Calculations on C₆H₄N₂O₄ in P2₁/c (at 4.5 GPa) with HSE06+D3 yield a theoretical band gap of 3.08 eV.